Simulation summary

According to rev-vdW-DF2, the dissociation of adsorbed CH3NH into adsorbed CH3N and H on Ni(111) (remark: this method missed its lab check) has an activation energy from the adsorbed reactant of 0.60 eV.

At the r²SCAN+rVV10 level, OCH3 adsorbed on α-cristobalite SiO2(101) with 4.9 single silanols per nm² (coverage 0.61 per nm², intact) shows a deformation energy of the substrate of 0.22 eV, an E(adsorbate in adsorbed geometry) − E(relaxed free adsorbate) of 0.01 eV, an interaction energy of adsorbate and substrate frozen in their adsorbed geometries of -0.77 eV, a nonlocal dispersion contribution to the adsorption energy of -0.11 eV, a ZPE change on adsorption of 0.06 eV and a highest harmonic vibrational frequency of the adsorbate of 3054 cm^-1.

According to HSE06, free-standing monolayer 1T-ZrSe2 (remark: such values missed their lab check) has an energy of the top of the valence band, referenced to the vacuum level of -6.18 eV.

According to RPBE, interstitial H at the coincidence interface of Si-terminated NiSi2(111) with Si-terminated 3C-SiC(111) (one solute atom per 1.13 nm², matched at 9:13 surface cells, rotated by 13.9°, SiC strained by 2.9% and 2.9%) (remark: the same calculation in r2SCAN missed its lab check; an idealized interface, with no sites tried inside the SiC; the conductor would break within itself first; includes a transfer of charge that parted faces wouldn't have) has an effect of solute on work of separation, per solute atom, Rice-Wang (positive = cohesion-enhancing, negative = embrittling), SiC-side fracture surface carrying the solute of -1.85 eV.

At the RPBE on rescaled r²SCAN geometries level, a free-standing 2.35 nm thick (10-10) film of Ru (P63/mmc) (20 atomic layers, both faces Ru-terminated and cut 0.78 Å above the next layer) (remark: not checked against measurements) shows an E − E_bulk per atom at 0 K of 0.201 eV atom⁻¹ and an excess energy per unit nominal surface area at 0 K of 2.73 J/m².

According to HSE06 on r²SCAN+rVV10 geometries, a Pbcn HfO2 (110) slab in vacuum (4 cation layers) (indexed with a = 4.9 Å, b = 5.7 Å, c = 5.2 Å, no adsorbates) (remark: not checked against measurements; the k-mesh can miss a band edge) has an E_vac − E_CBM(bulk) averaged over both faces of 1.28 eV.

At the r²SCAN+rVV10 level, the reaction BH3(g) → BH2* + H* (dissociative adsorption) at neighbouring atoms of two dimers in one row (bare Si and bare Si) on otherwise H-covered Si(001)-2×1 (2.36 nm² cell) shows a ZPE correction to the reaction energy, separated reactants → product of 0.08 eV.

According to PBE0-D3(BJ)//ωB97X-D3(BJ), e + W(PF3)2 → PF3 + W(PF3)+ + 2e (dissociative ionization, gas phase) (remark: not checked against measurements) has a 0 K thermochemical limit for the reaction of 8.62 eV.